Simulation summary

(001) V2TiN surface (#129) / DFT (r2SCAN) / surface energy σ: 1.89 J/m^2
(110) IrCo7 surface (#225) / DFT (r2SCAN) / surface energy σ: 2.61 J/m^2